Simulation summary

ωB97M-V/SMD//B3LYP-D4 run on second activated complex formed as H₂SO₄ splits the indium–phosphorus bond of In(OH)₂(H₂O)-PH₂ (a cluster mimicking InP) in aqueous solution, 3 further explicit waters, etchant at 1 mol/L, its parts already together, a path on which the metal first binds the new group; at this point: In-O forms finished: Wiberg bond order between the central In and the leaving P = 0.62, IAO partial charge of the central In = 1.50 e, intrinsic atomic orbital (IAO) charge of the departing phosphorus = 0.27 e, Wiberg bond index of the forming In–O bond = 0.05